A neutral vacant Cu site (Va_Cu) (site 2 of 3) in Bi₈Cu₃La₄ (P-4m2) (30-atom cell) was studied in DFT (r2SCAN), where its mean outward displacement of first-shell atoms from the defect site equals -0.061 angstrom and its maximum host-atom displacement Δr_max equals 0.081 angstrom.
Within hybrid DFT (HSE06), Al₂MgSe₄ (P-42m) is found to have a calculated largest energy gap near the Fermi level of 3.054 eV and a calculated energy gap between occupied and unoccupied states of 3.054 eV.
Cr₄TaSc (F-43m) was studied in DFT (r2SCAN), where its DOS near EF (about ±0.4 eV) equals 0.596 states/eV per atom.
Within r2SCAN+D4, a sheet of PH4I (P4/nmm) (1 layer) is found to have a calculated band-gap energy of 4.31 eV.
Within DFT (r2SCAN), the (110) surface of Ag3Cu (P4/mmm) (8.0 Å film) is found to have a work function φ of 4.16 eV.
Within hybrid DFT (HSE06), a neutral H vacancy in a sheet of YHBrI (36-atom cell) (remark: doubtful) is found to have a VBM depth below vacuum of 4.33 eV.
Ta2WMo3N4 (P4mm) was studied in r2SCAN+SOC, where its DOS near EF (about ±0.2 eV) equals 0.287 states/eV per atom.
Neutral H at an interstitial site (Hᵢ) in NpLi₄O₅ (I4/m) (30-atom cell) was studied in PBEsol+U, where its calculated energy gap between occupied and unoccupied states equals 1.864 eV.
Within DFT (r2SCAN), Mg on the Ru site (Mg_Ru) in Al₆Ru (Cmcm) (1 in 4) is found to have a lattice constant a of 7.562 angstrom, a length of lattice vector b of 6.718 angstrom, a length of lattice vector c of 8.857 angstrom, a mean dopant-site bond length (CN = 10) of 2.765 angstrom and a volume change per atom of 3.546 %.
Within optPBE-vdW, a neutral La interstitial (Laᵢ) in ZnPd₄La (Cmmm) (36-atom cell, from the pure elements) (remark: doubtful: it includes the strain energy of another functional's geometry) is found to have an E_form of 1.67 eV.
Within hybrid DFT (HSE06), a (10-10) film of ScInTe2 (about 11 Å thick (on the ordered crystal's own axes), with Au for the outermost In) is found to have a calculated band-gap energy of 0.00 eV.
Within DFT (PBEsol), a neutral Au-on-Rh antisite (site 1 of 2) in Y4Rh3Au (P4/mmm) (32-atom cell) is found to have a DOS near EF (about ±0.4 eV) of 0.567 states/eV per atom.
the PtCo₂W(100) surface (I-4m2) (5.5 Å film) was studied in DFT (PBEsol), where its work function φ equals 4.97 eV.
Y2Pd2Si (C2/m) was studied in DFT (LDA), where its DOS near EF (about ±0.4 eV) equals 0.645 states/eV per atom.
the AlCsSe₂(110) surface (Ama2) (13.8 Å film) was studied in DFT (r2SCAN), where its specific surface energy equals 0.44 J m⁻².
UAl3 (Pm-3m) was studied in mBEEF (remark: not the ground state), where its DOS near EF (about ±0.4 eV) equals 1.416 states/eV per atom, its spin polarisation near the Fermi level equals 59.58 % and its maximum atom-resolved spin moment equals 2.083 μB.
Within DFT (PBEsol), PdCaO₃ (P6₃22) is found to have an E_f of -1.55 eV/atom.
A neutral vacant As site (Va_As) (site 6 of 7) in Al₅Ga₃As₇Sb (Cm) (32-atom cell, from the pure elements) was studied in DFT (PBEsol), where its E_form equals 3.43 eV.
WVAsP (Pmn2₁) was studied in DFT (r2SCAN), where its DOS near EF (about ±0.2 eV) equals 0.570 states/eV per atom.
S substituting for O (next to 1 Ge and 2 Zr) in Zr2TiGeO8 (Cmmm) (1 in 32) was studied in DFT (r2SCAN), where its substitution energy E_sub equals 4.70 eV.
ordered BaSi₀.₂₅Ge₁.₇₅ (R3) was studied in DFT (LDA) (remark: doubtful: the gap is so narrow that the bands may be crossed or inverted), where its calculated band-gap energy equals 0.05 eV.
Within DFT (r2SCAN), a neutral Y-on-Sb antisite in K2YSbS4 (P2/m) (32-atom cell, from the pure elements) is found to have an E_form of -5.63 eV.
Within r2SCAN+D3(BJ), a 2D sheet of PtSn₃S₈ (R-3m) (2 layers) is found to have an electron affinity (EA) of 5.18 eV.
Vanadium on the Al site in 211 MAX phase AlTi₂C (1 in 8) was studied in DFT (PBEsol), where its substitution energy E_sub equals 2.12 eV.
Measurements on undoped Cu2ZnSiS4 (wurtz-stannite, Pmn21) find a band gap of 3.1 eV (indirect, E parallel to c, extrapolated to 0 K). Br on the S site (Br_S) (site 1 of 3) in orthorhombic CZSiS (1 in 16) was studied in r2SCAN-L, where its calculated largest energy gap near the Fermi level equals 0.619 eV and its calculated energy gap between occupied and unoccupied states equals 0.619 eV.
Within r2SCAN+SOC, a neutral Pd-on-Bi antisite in Mg2PdBi (P4/mmm) (32-atom cell, from the pure elements) (remark: doubtful: it includes the strain energy of another functional's geometry) is found to have an E_form of -1.34 eV.
Within r2SCAN+rVV10, InAgNi₂ (P-3m1) is found to have a DOS near EF (about ±0.4 eV) of 0.820 states/eV per atom.
Within HSE12, As on the Ge site (As_Ge) in AlFrGe (P4/nmm) (1 in 8) is found to have a DOS near EF (about ±0.4 eV) of 0.086 states/eV per atom.
Within DFT (LDA), As substituting for Si (site 2 of 3) in SnGe12Si3 (P3m1) (1 in 9) (remark: doubtful) is found to have a total magnetization of the cell of 0.000 μB and a maximum atom-resolved spin moment of 0.000 μB.
Co on the Fe site (Co_Fe) in NiPtFe₂N (P4/mmm) (1 in 12) was studied in r2SCAN+rVV10 (remark: doubtful: it includes the strain energy of another functional's geometry), where its substitution energy E_sub equals 0.36 eV.
Within DFT (PBEsol), Pb substituting for Al in HfPdAgAl (F-43m) (1 in 8) is found to have a DOS near EF (about ±0.4 eV) of 0.371 states/eV per atom.
Within DFT (PBEsol), Al₃ZnBa (I-4m2) is found to have a single-crystal elastic constant C33 of 91.71 GPa, a single-crystal elastic constant C44 of 42.63 GPa, a Poisson's ratio (Voigt–Reuss–Hill average) of 0.242, a longitudinal wave velocity of the polycrystalline aggregate of 4.892 km s⁻¹, a transverse acoustic velocity vT in polycrystalline form of 2.853 km s⁻¹ and a Debye temperature from elastic wave velocities of 334.4 K.